formula, symmetry, case, theory, remark, result
osmium monosilicide, Pm-3m, "unsupported Ø 1.18 nm nanowire with [110] axial orientation, made, 36 atoms/cell, cell formula Os18Si18, 300 K, I ∥ wire axis", PBEsol + non-self-consistent spin-orbit coupling on rescaled r2SCAN geometries, "not checked against measurements; functionals differ widely on its moments; its moments gain little, and may vanish with more k-points", "G_ball 7.50 G₀; specific ballistic conductance G_b/A 0.529 ×10¹⁵ S/m²; Sharvin conductance per unit area relative to the bulk value 1.55; bulk-normalized conductivity (CRTA, same τ as bulk) 0.452"
Cu2Al3, P-3m1, "unsupported Ø 1.16 nm nanowire with [2-1-10] axial orientation, made, 30 atoms/cell, cell formula Al18Cu12, 300 K, I ∥ wire axis", PBEsol on rescaled r2SCAN geometries, not checked against measurements; functionals differ widely on its moments, "G_ball 7.64 G₀; specific ballistic conductance G_b/A 0.557 ×10¹⁵ S/m²; Sharvin conductance per unit area relative to the bulk value 0.961; bulk-normalized conductivity (CRTA, same τ as bulk) 0.604"
niobium disilicide, P6222, "unsupported Ø 0.97 nm nanowire with [10-10] axial orientation, made, 42 atoms/cell, cell formula Nb14Si28, 300 K, I ∥ wire axis", RPBE on rescaled r2SCAN geometries, not checked against measurements, ballistic conductance at E − E_F = -0.2 eV 2.95 G₀; ballistic conductance at E − E_F = -0.1 eV 2.84 G₀; ballistic conductance at E − E_F = +0.1 eV 2.60 G₀; ballistic conductance at E − E_F = +0.2 eV 2.95 G₀
hafnium disilicide, Cmcm, "unsupported Ø 0.47 nm nanowire with [100] axial orientation, made, 4 atoms/cell, cell formula HfSi3, 300 K, I ∥ wire axis", r2SCAN, "not checked against measurements; magnetic here, unlike the bulk, perhaps spuriously", ballistic conductance at E − E_F = -0.2 eV 3.11 G₀; ballistic conductance at E − E_F = -0.1 eV 2.04 G₀; ballistic conductance at E − E_F = +0.1 eV 1.95 G₀; ballistic conductance at E − E_F = +0.2 eV 1.38 G₀